First-principles data

CH<sub>3</sub>C(O)NC on Ru(0001); optB88-vdW//rev-vdW-DF2 (remark: the same calculation in rev-vdW-DF2 missed its lab check); formation energy (against CH4(g), NH3(g), H2O(g) and H2(g)) 2.88 eV
low-density a-InGaZnO<sub>4</sub> (ρ = 4.75 g/cm³), Zn atom (bonded to 3 O; to 4 O without the defect; 2.50 Å from the defect) at an O vacancy holding two H (charge 0; as two H on metals; the missing O was bonded to 2 In and 1 Zn; nearest metals In at 2.1 Å, In at 2.5 Å, Zn at 2.5 Å, Zn at 2.6 Å and Zn at 3.7 Å); HSE06 on r²SCAN geometries (remark: such values missed their lab check; a learned potential made the glass); quadrupole coupling C_Q of ⁶⁷Zn 58.4 MHz
HfO<sub>2</sub> [P2<sub>1</sub>/c], baddeleyite-type, a < b < c setting, β = 100°, fully relaxed uniaxial tension in the [001] direction; r2SCAN; shortest Hf-O distance (among the unstrained crystal's neighbours, at the highest stress) 2.03 Å; longest Hf-O distance (among the unstrained crystal's neighbours, at the highest stress) 2.44 Å; shortest O-O distance (among the unstrained crystal's neighbours, at the highest stress) 2.56 Å; longest O-O distance (among the unstrained crystal's neighbours, at the highest stress) 2.59 Å
α-cristobalite SiO2(101) with 4.9 OCH3 per nm², recoil ejection of H from the surface, kick along the outward normal to the H atom, which has 1 H-C bond to the surface and is outermost, 1.63 nm² cell at 0 K; r2SCAN; length of its H-C bond to the surface (before the kick) 1.09 Å; Bader charge of the kicked H (before the kick) 0.06 e; mean Bader charge of the C bonded to it (before the kick) 0.38 e
Σ = 57 (445)/[1-10] symmetrical tilt boundary in BCC molybdenum; r2SCAN (remark: not checked against measurements); work of separation 4.40 J/m²
Li adatom defect on a suspended 1T-PtSe<sub>2</sub> monolayer; dielectric-dependent range-separated hybrid r²SCAN (remark: such values missed their lab check); transition level above valence band (+1/0) 1.62 eV; transition level below conduction band (+1/0) 0.85 eV; transition level relative to the vacuum level (+1/0) -4.82 eV; transition level above valence band (0/-1) 2.19 eV; transition level below conduction band (0/-1) 0.28 eV; transition level relative to the vacuum level (0/-1) -4.25 eV
otherwise H-covered Si(001)-2×1 with unrebonded SB steps, reaction PH3(g) → PH2* + H* (dissociative adsorption) at two neighbouring atoms of a step's edge (bare Si and bare Si), 4.73 nm² cell; RPBE//r²SCAN+rVV10 (remark: not checked against measurements); adsorption energy before reaction (negative if bound) -0.36 eV; reaction energy (from the separated reactants to the product) -1.85 eV
β-Si3N4(0001) with 6.0 NH2 and 6.0 NH per nm², surface N atom (bonded to 2 H and Si, and to C of the adsorbate; donating 2 H bonds to N; 0.1 Å below the adsorbate-free surface's top heavy atom) beside intact adsorbed hexafluoroacetylacetone (enol), coverage 0.67 per nm²; PBEsol ΔSCF on r²SCAN+rVV10 geometries (remark: its lab check passed, but had no case like this; at best metastable, as a reacted form is lower); core-level N 1s binding energy (from the vacuum level of the adsorbate-free surface, calibrated to one measured line) 403.80 eV; core-level N 1s binding-energy shift (relative to the substrate's own line) 3.24 eV